Calculated properties

amorphous phase of InGaZnO4 (270 K/ps quench), Ga atom (bonded to 4 O; 3.50 Å from the defect) at an O vacancy (charge +2; the missing O was bonded to 3 In; nearest metals In at 2.3 Å, In at 2.5 Å, In at 2.7 Å, In at 3.2 Å and Ga at 3.5 Å) / r²SCAN (remark: not checked against measurements; a learned potential made the glass; without the cell's charged background, about 0.2 eV higher per unit of positive charge; with the core hole its sign may differ) / Ga 1s BE shift (initial state only) vs. mean Ga BE of the defect-free film 0.11 eV / defect-induced initial-state shift in the Ga 1s binding energy of the same atom -0.06 eV
one Sb atom adsorbed on the Ta-terminated side of a clean θ-TaN(0001) slab / rev-vdW-DF2 / distance to the closest Ta atom at the transition state for the easiest surface hop 2.74 Å / vertical distance above the clean surface's outermost atom at the saddle of the minimum-barrier hop 2.30 Å / Bader charge at the saddle point of the lowest-barrier hop -0.47 e / abs(m_s) of the adatom from Hirshfeld partitioning, saddle point of the lowest-barrier hop 0.00 Bohr magnetons
reaction CH3CHO* → CH3CO* + H* on Ru/Si-terminated CsCl-type RuSi(110) / harmonic transition-state theory on rev-vdW-DF2 (remark: this method missed its lab check on barriers) / decadic logarithm of the forward rate coefficient in s⁻¹ at 200 °C 10.8 / decadic logarithm of the forward rate coefficient in s⁻¹ at 300 °C 11.3 / decadic logarithm of the forward rate coefficient in s⁻¹ at 400 °C 11.6 / log10(k_rev/s⁻¹) at 300 °C, per site at unit coverages 7.7 / log10 of the fraction of gas-phase collisions with the surface that lead to reaction at 300 °C -0.8
polar Pca2₁ phase of HfO2 with 18.8 cat.% Sb and compensating vacancies on 4.69% of O sites, stress-free, one quasi-random Hf26Sb6O61 cell, lowest unconstrained path found for polarization reversal in 32 formula units / LDA (remark: not checked against measurements) / ferroelectric switching barrier 41.7 meV per formula unit
non-crystalline In-Zn oxide of metal composition In:Zn = 1:3, O atom (bonded to 3 In and 1 Zn; 3.13 Å from the defect) at an O vacancy holding one H (charge +1; as H on metal; the missing O was bonded to 1 In and 3 Zn; nearest metals Zn at 2.0 Å, Zn at 2.0 Å, In at 2.4 Å, Zn at 2.4 Å and Zn at 3.2 Å) / r²SCAN (remark: not checked against measurements; a learned potential made the glass; without the cell's charged background, about 0.2 eV higher per unit of positive charge; with the core hole its sign may differ) / O 1s BE shift (initial state only) vs. mean O BE of the defect-free film 0.03 eV / defect-induced initial-state shift in the O 1s binding energy of the same atom 0.01 eV
V-doped t-HfO2 (P42/nmc) with 12.5% of cation sites substituted and 3.12% of cation sites vacant for charge compensation, stress-free, one quasi-random Hf27V4O64 cell / r²SCAN (remark: the same calculation in r2SCAN+rVV10 missed its lab check; the tetragonal cell is distorted, and is tetragonal only on average) / relative energy with respect to the ferroelectric Pca2_1 phase -15.3 meV per formula unit
m-hafnium(IV) oxide, Sr-H pair (Sr_{Hf}–H_{i}), net spin 1 μB at charge -2 and 0 μB at charge -3 / HISS (remark: one charge is never the lowest (negative U); the pair isn't bound at some charges; this method missed its lab check) / (-3/-2) triple acceptor level above the valence band 3.43 eV / (-3/-2) triple acceptor level below the conduction band 3.15 eV
gas-phase reaction MoO2Br2 + SiH(OSiH3)3 → Mo(OSi(OSiH3)3)(OH)Br2, second reactant: a molecular model of a hydride; surface modeled: silica / ωB97X-D3(BJ) (remark: the new group bends back onto the metal, which a surface may not allow) / Δ_rS(298 K, 1 bar) -170.3 J/(mol K) / ΔZPE of reaction 9.3 kJ mol⁻¹
oxygen vacancy (V_O) in amorphous indium zinc oxide with In:Zn = 1:1, 162-atom sample no. 1 / HISS + transition-state theory with r2SCAN prefactors (remark: a learned potential made the glass; not checked against measurements; corrected for the glass's own relaxation) / activation energy of the defect's diffusivity at charge +2, 100 to 400 °C 1.30 eV / Arrhenius pre-exponential of the diffusivity as log10(D_0 in cm²/s), q = +2, T = 100–400 °C -0.9
gas-phase insertion Pt(MeCp)(CH3)3 + SiCl2 → Pt(SiCl2CH3)(MeCp)(CH3)2 / ωB97M-V//ωB97X-D3(BJ) (remark: this method missed its lab check on transition metals' reaction enthalpies) / enthalpy change of the reaction at 298 K -294.7 kJ mol⁻¹ / Gibbs free energy change for the reaction at 100 °C and 1 bar -222.5 kJ mol⁻¹ / Gibbs free energy change for the reaction at 200 °C and 1 bar -203.0 kJ mol⁻¹ / Gibbs free energy change for the reaction at 300 °C and 1 bar -183.7 kJ mol⁻¹ / Gibbs free energy change for the reaction at 400 °C and 1 bar -164.5 kJ mol⁻¹
gas-phase dissociation Ge(CH2tBu)Cl3 → GeCl3 + CH2tBu / ωB97M-V//ωB97X-D3(BJ) (remark: not checked against measurements) / dissociation energy at 0 K 3.29 eV
CH2CCC adsorbed on Co/Si-terminated CoSi(100) / RPBE//rev-vdW-DF2 (remark: the same calculation in rev-vdW-DF2 missed its lab check) / formation energy ΔE_f with respect to gaseous CH4 and H2 7.04 eV
polar orthorhombic (Pca21) Hf0.5Zr0.5O2 with Si on 6.25% of the cation sites, stress-free, one quasi-random Hf15Zr15Si2O64 cell, uniform polarization reversal with the polar and spacer layers swapping roles / r²SCAN (remark: not checked against measurements; another path to the same state is lower) / ferroelectric switching barrier 27.8 meV per formula unit
the gas-phase insertion Al(CH3)2Cl + SiF2 → Al(SiClF2)(CH3)2 / ωB97X-D3(BJ) / aluminum–chlorine distance across the broken bond in the product 3.69 Å / MBO of the broken Al–Cl bond in the product 0.05 / d(Al–Si) of the new bond in the product 2.45 Å / Mayer bond order (MBO) of the newly formed Al–Si bond in the product 0.84 / d(Si–Cl) of the new bond in the product 2.06 Å / Mayer bond order (MBO) of the newly formed Si–Cl bond in the product 1.13
the reaction MoO2Br2* → MoO2Br* + Br* on Mo(321) / rev-vdW-DF2 (remark: this method missed its lab check; it probably has a faster way to split; only an estimate, as no saddle converged) / energy barrier for the surface reaction from the adsorbed initial state 0.14 eV / energy of the activated complex relative to the reactant in the gas phase -6.33 eV
beta-trisilicon tetranitride, Si-site Sc (Sc_{Si}), charge -1, no free-carrier scattering, averaged over directions / r2SCAN + T-matrix and Boltzmann transport (remark: this method missed its lab check on dopants that give free carriers; the defect's scattering is probably a little low; rough, as it's largely extrapolated to long waves; this method makes the pure crystal's conductivity far too high) / phonon thermal conductivity at room temperature and a defect density of 1 × 10²¹ cm⁻³ 30.7 W/m·K
the gas-phase reaction Al(CH3CH(CH3)O)(CH3)2 + cyclo[NHSiH2NHSiH2] → Al(cyclo[NSiH2NHSiH2])(CH3)2 + CH3CH(CH3)OH, second reactant: a molecular model of a silazane ring of two Si; surface modeled: silicon nitride / ωB97X-D3(BJ) / distance between the newly bonded Al and N atoms in the first product 1.78 Å / Mayer bond order of the new Al-N bond in the first product 1.10 / q_Al (Hirshfeld, product 1) 0.61 e / H-O bond length in the second product (bond formed by the reaction) 0.96 Å / second-product Mayer bond order for the newly created H–O bond 0.98
P42/nmc-phase HfO2 with 1.56% O-site vacancies left uncompensated, stress-free, Hf32O63 cell / HSE (remark: not checked against measurements) / theoretical VBM–CBM gap (counting any defect levels) 2.62 eV
neutral H atom interacting with a neutral Ir atom in vacuum, lowest electronic state found, spin-unrestricted / scalar-relativistic LDA (remark: unlike r2SCAN's) / net unpaired electron count at an internuclear distance of 0.6 Å 2 / net unpaired electron count at an internuclear distance of 0.7 Å 2 / net unpaired electron count at an internuclear distance of 0.8 Å 2
a-Al2O3 (7.2 OH/nm²), MoCl5 adsorbed on a full inhibitor layer of butylphosphonic acid (bound by BuPO3H2 + OH* → PC4H10O3* + H2O; 5.4 per nm²), 1.11 nm² cell, gas at 10 Pa / transition-state theory on rev-vdW-DF2//r2SCAN+rVV10 (remark: not checked against measurements; one patch of a glass that a learned potential made; the reference layer relaxed to a lower form; the slab has a lower form; with estimated vibrations) / log10(θ) at adsorption-desorption equilibrium for the intact molecule, 400 °C, reactions ignored -10.1
amorphous In2O3, O atom (bonded to 4 In; 3.60 Å from the defect) at interstitial H (charge +1; as a hydroxyl; nearest metals In at 2.5 Å, In at 2.5 Å, In at 2.7 Å, In at 2.8 Å and In at 2.9 Å) / LAK on r2SCAN geometries (remark: such values missed their lab check; a learned potential made the glass) / ¹⁷O C_Q 1.81 MHz
near-interface Ge dangling-bond defect backed by one Ge and two Si at SiO2 on relaxed Si0.5Ge0.5(001), 0.9 Å into the Si0.5Ge0.5 from interface 1, total charge +1, reaction: Ge-H + H on an anion → bare Ge + H2 / HSE06 + transition-state theory with a kT/h prefactor (remark: one path at one site in one model; this method missed its lab check) / log10 of the ZPE-corrected reverse rate constant in s⁻¹ at 125 °C 6.4 / log10 of the ZPE-corrected reverse rate constant in s⁻¹ at 400 °C 9.3
gas-phase dissociative electron attachment e⁻ + Rh(thd)(CO) → Rh(CO) + thd⁻, thd: 2,2,6,6-tetramethyl-3,5-heptanedionato / B2GP-PLYP-D3(BJ)//ωB97X-D3(BJ) (remark: not checked against measurements) / thermochemical threshold at 0 K 0.72 eV
gaseous B(NMe2), name: (dimethylamido)boron / PBE0-D3(BJ)//ωB97X-D3(BJ) (remark: not checked against measurements) / adiabatic IP 8.16 eV